Computed values

orthorhombic Sb2S3, +1.5% uniaxial strain along [001] / sX-LDA / calculated band gap 1.52 eV [measured: unstrained Sb2S3 (stibnite, Pnma): band gap = 1.72 eV]
YSc2SnC (P4/mmm, no. 123) / LDA / calculated band gap 0.00 eV
Fe2Ru9Cu (P4/mmm), -1.5% biaxial strain in the (001) plane / r2SCAN (remark: doubtful) / calculated band gap 0.00 eV
WRh3 (Pm-3m) / LDA / calculated band gap 0.00 eV
Pd3TaTeSe7 (Pm, no. 6), on the lattice of Pt3TaTeSe7 / rVV10 / calculated band gap 0.00 eV
ZrTiGeSi3 (C2, no. 5), +3.6% uniaxial strain along [001], other dimensions held / r2SCAN / calculated band gap 0.00 eV
Sr2CoNbO6 (Fm-3m, no. 225) / PBEsol / calculated band gap 0.65 eV
Ba2PbSn2O7 (I4/mmm), at 10 GPa / WC / calculated band gap 2.60 eV